Computed values

- Al$_2$CuNi [No. 187]: RPBE (remark: doubtful) mean Fermi velocity 5.596 10⁵ m/s
- AlCo$_3$ [No. 164]: PBE (remark: not the ground state) mean Fermi velocity 2.480 10⁵ m/s, spin polarisation near the Fermi level -51.61 %, largest spin moment on one atom 1.690 μB, Drude plasma energy (mean over directions) 5.187 eV, Drude plasma energy (in the basal plane) 5.221 eV, Drude plasma energy (along c) 5.118 eV